Calculated properties

| compound | symmetry | system | method | isotropic hyperfine parameter a for ¹¹B [MHz] | ¹¹B anisotropic hyperfine constant b (A∥ = a + 2b) [MHz] | nuclear quadrupole coupling constant of ¹¹B [MHz] | spin-up minus spin-down electron count in the atom's Voronoi cell [electrons] |
|---|---|---|---|---|---|---|---|
| BN | F-43m | O on N's site next to a vacancy of B, charge -1, spin 1/2, about Cs symmetry, nucleus: B with 4 N at 1.47 to 1.59 Å, 3.06 Å from the atom with the most spin, mean of 2 alike | DD-PBE0 on HSE06 geometries | -3.63 | 0.74 | -1.30 | -0.002 |